Computed values

[r2SCAN molecular dynamics] α-cristobalite SiO2(101) with 4.9 single silanols per nm², then modified (added HCl: 1.2 per nm²), recoil ejection of H2O from the surface, kick along the outward normal to the group H2O as a whole, which has 1 O-Si bond to the surface and whose O lies 1.40 Å below the highest atom, 1.63 nm² cell at 0 K, one trajectory after a recoil of 7.274 eV (remark: may be off, as the trajectory didn't conserve energy well): change in H2O height from 0 to 98.76 fs = 3.52 angstrom, change in H2O height from 0 to 121.21 fs = 4.01 angstrom
[one-shot HSE06 on r2SCAN+rVV10 orbitals and geometries] t-HfO2 (100) slab in vacuum (P42/nmc, 3 cation layers), hkl relative to a 3.6 Å × 3.6 Å × 5.2 Å cell, unpassivated (remark: not checked against measurements; the film left that phase as it relaxed, and what it became depends on the search; the k-mesh can miss a band edge): ionization potential (IP) at the face with the higher vacuum level = 8.66 eV, ionization energy of the surface with the lower vacuum level = 8.15 eV, E_vac − E_CBM at the surface with the higher vacuum level = 2.74 eV, electron affinity χ at the face with the lower vacuum level = 2.23 eV, calculated band gap (counting any surface states) = 5.93 eV
[HSE] alpha-Al2O3, Mo at an interstitial site, total spin moment of 2 μB in the +4 charge state and 3 μB in the +3 charge state (remark: the same atoms are lower as another defect; an unsure charge correction; such values missed their lab check): emission linewidth at 0 K for electron capture by the +4 charge state = 0.77 eV
[HSE] 4H-SiC [P6_3mc], Pt-on-Si substitution, 4H polytype, charge +1, spin 1/2, on the hexagonal site of Si, about Cs symmetry, nucleus: Pt with 4 C at 2.01 to 2.07 Å, part of the defect and with the most spin: local spin population from Voronoi analysis = 0.301 electrons, s-projected spin magnetization within the atom's PAW sphere = -0.002 electrons, atomic p spin population ρp (PAW sphere) = 0.030 electrons, atomic d spin population ρd (PAW sphere) = 0.190 electrons
[rev-vdW-DF2] clean AlN(10-10) surface, ordered monolayer of the amine C4H11N (R-NH2 → RNH2*, R = butyl), Γ = 4.32 molecules nm⁻², 2/cell (remark: protons moved, so the layer isn't quite the equation's product): N_gauche in the tails = 0 per cell, average number of bonds anchoring the adsorbate to the surface = 1 per molecule, average N–Al bond length (molecule–surface) = 1.83 angstrom
[r2SCAN+rVV10] P21/c monoclinic phase of HfO2 with Y dopants on 3.12% of cation sites and P co-dopants on 3.12%, fully relaxed Hf30YPO64 supercell, one special quasi-random structure (remark: not checked against measurements): bulk modulus K (VRH) = 213 GPa, isotropic aggregate shear modulus, (GV + GR)/2 = 86 GPa
[GGA-PBEsol] Si (001) (2×1 phase, H-capped elsewhere), band of the Ge-B stretch of BH2 bonded to Ge and Si (mixed with the Si-B stretch of BH2 bonded to Ge and Si; one mode per cell) at the reacting site after the step B2H6(g) → BH3* + BH3(g) (at the two atoms of one dimer (bare Si and bare Ge)), lateral cell size 2.4 nm² (remark: not checked against measurements; the product may have lower forms): IR band intensity per simulation cell (electric field along the surface normal) = 1.1 km/mol
[r2SCAN ΔSCF on r2SCAN+rVV10 geometries] clean TiN(100), surface N atom (bonded to 5 Ti, and to W of the adsorbate; level with the adsorbate-free surface's top heavy atom) beside the adsorbed product of the step WCl5 → WCl4* + Cl*, at a coverage of 0.86/nm² (remark: its lab check passed, but had no case like this; may be in another magnetic state; the product may have lower forms): N 1s core-level binding energy relative to EF (calibrated against one experimental peak) = 398.00 eV, XPS chemical shift of N 1s from the substrate component = 0.78 eV, N 1s CLS in the initial-state approximation, relative to the substrate peak = 0.76 eV, screening component of the substrate-referenced nitrogen 1s binding-energy shift = 0.02 eV
[r²SCAN] antimony at the (10-12)[1-210] symmetric tilt grain boundary in hcp ruthenium, area per solute atom of 0.69 nm² (remark: this method missed its lab check): E_seg at the most favorable segregation site, relative to a substitutional site in bulk Ru (negative if bound) = -0.37 eV
[PBEsol on HSE06 geometries] zincite (ZnO), Ir-on-Zn substitution, charge +1, spin 1, about Cs symmetry, nucleus: Ir with 5 O at 2.01 to 2.14 Å, part of the defect and with the most spin (remark: transition-metal guests' couplings missed their lab check; much of the isotropic part may be the PAW potential's error; the PAW potential made test molecules' isotropic parts too large; the orbital term is left out, and may be large; the isotropic part lacks core polarization): isotropic ¹⁹³Ir hyperfine coupling a = -1.84 MHz